Calculated properties

With transition-state theory on rev-vdW-DF2//r2SCAN+rVV10, we obtain for the reaction O-H* + Hf(NMe2)4 → O-Hf(NMe2)3* + HNMe2 (Hf(NMe2)4 = tetrakis(dimethylamido)hafnium) at a full inhibitor layer of (dimethylamino)trimethylsilane (bound by SiMe3(NMe2) + H* → SiC3H9* + C2H7N; 2.5 per nm²), less one molecule per cell, on amorphous Si2N2O (1.7 NH2/nm², 3.4 OH/nm², 3.4 NH/nm²) (1.18 nm² cell, gas at 10 Pa) (remark: not checked against measurements; its edge-sharing tetrahedra may be unusually reactive; one patch of a glass that a learned potential made; the slab has a lower form; with estimated vibrations) a Arrhenius activation energy of the reaction from the adsorbed state (250 °C) of 0.71 eV, a log10 of the rate constant of the reaction from the adsorbed state in s⁻¹ (250 °C) of 1.7, a log10 of the reverse rate constant in s⁻¹ (250 °C) of 7.6 and a log10 of the reaction probability per collision (250 °C) of -11.3.

With transition-state theory on optB88-vdW//r2SCAN+rVV10, we obtain for the reaction Hf(NMe2)4 → Hf(NMe2)3* + NMe2* (Hf(NMe2)4 = tetrakis(dimethylamido)hafnium) at a full inhibitor layer of aniline (bound by aniline → C6H6N* + H*; 1.7 per nm²), less one molecule per cell, on bare a-HfO2 (1.19 nm² cell, gas at 10 Pa) (remark: not checked against measurements; from a constrained structure, not a true saddle; one patch of a glass that a learned potential made; the constraint may raise the top; the reference layer relaxed to a lower form; with estimated vibrations) a Arrhenius activation energy of the reaction from the adsorbed state (250 °C) of 0.91 eV, a log10 of the rate constant of the reaction from the adsorbed state in s⁻¹ (250 °C) of 4.4 and a log10 of the reaction probability per collision (250 °C) of 0.0.

With transition-state theory on rev-vdW-DF2//r2SCAN+rVV10, we obtain for the reaction O-H* + Ir(MeCp)(chd) → O-Ir(MeCp)(chd·H)* (Ir(MeCp)(chd) = (1,3-cyclohexadiene)(methylcyclopentadienyl)iridium) on a-SiO2 (4.1 OH/nm²) (1.45 nm² cell, gas at 10 Pa) (remark: this method missed its lab check on sticking probabilities; one patch of a glass that a learned potential made; the saddle may be that of another motion; the slab has a lower form; with estimated vibrations) a log10 of the rate constant of the reaction from the adsorbed state in s⁻¹ (250 °C) of 4.3.

Calculations on the reaction Hf(NMe2)4 → Hf(NMe2)3* + NMe2* (Hf(NMe2)4 = tetrakis(dimethylamido)hafnium) at a full inhibitor layer of isopropanol (bound by iPrOH → C3H7O* + ½ H2; 3.4 per nm²) on Cu(111) (clean surface) (1.48 nm² cell, gas at 10 Pa) with transition-state theory on rev-vdW-DF2//r2SCAN+rVV10 (remark: not checked against measurements; from a constrained structure, not a true saddle; the inhibitors move aside, over an unknown barrier; with estimated vibrations) yield a log10 of the rate constant of the reaction from the adsorbed state in s⁻¹ (250 °C) of -12.5.